Compound & Symmetry & System & Theory & Remark & Net spin moment of the cell [μB] & Largest spin moment on one atom [μB] \\
\hline
Ta2O5 & Pbam & N substituting for O (site 1 of 3), 1 in 20 & DFT (PBEsol) & - & 1.005 & 0.500 \\
ordered AlAs₀.₈₇₅Sb₀.₁₂₅ & Pm & neutral point defect Al_As (site 6 of 7), supercell size: 32 atoms & r2SCAN meta-GGA & doubtful: the moment doesn't fit the electron count, so bands are partly filled on this k-mesh & 0.797 & 0.072 \\
ordered W₀.₅Mo₀.₅O₃ & P2₁/m & point defect N_O (site 6 of 6), with 4.17% nitrogen & rev-vdW-DF2 & - & 1 & 0.509 \\
Hg₂ZnS₃ & P3m1 & neutral point defect v_Hg (site 1 of 2), supercell size: 24 atoms & DFT (PBE) & doubtful: the moment doesn't fit the electron count, so bands are partly filled on this k-mesh & 0.774 & 0.098 \\